DFT results

When Pt₂Re (P3̄m1) is calculated with r2SCAN, the enthalpy of formation is -0.06 eV per atom.
When CsPd2Sb (Pmmn) is calculated with r²SCAN+rVV10, the enthalpy of formation is -0.48 eV per atom.
When NaAlS2 (R-3m) is calculated with r2SCAN, the enthalpy of formation is -1.38 eV per atom.
When Sr₃As₂O₆ (R3c) is calculated with r2SCAN, the enthalpy of formation is -2.33 eV per atom.
We ran r2SCAN on CoFe₄As₄H (I4/m) and found that its enthalpy of formation is -0.02 eV per atom.
When Ta₂IrAlO₈ (Cmm2) is calculated with HSE06, the enthalpy of formation is -2.50 eV per atom.
We ran r2SCAN on Ni3Cu (R-3m) and found that its enthalpy of formation is 0.01 eV per atom.
When AlGaBeO₄ (Pnma) is calculated with r2SCAN, the enthalpy of formation is -2.76 eV per atom.
When CsKAl6O4N4 (I-42d) is calculated with r²SCAN+rVV10, the enthalpy of formation is -2.12 eV per atom.
We ran r2SCAN on Pd₁₁TcZr₄ (I4/mmm) and found that its enthalpy of formation is -0.72 eV per atom.
When RbAt (Pm-3m) is calculated with r²SCAN+rVV10, the enthalpy of formation is -1.52 eV per atom.
When HgAu2SiTe4 (I-42m) is calculated with r²SCAN+rVV10, the enthalpy of formation is -0.03 eV per atom.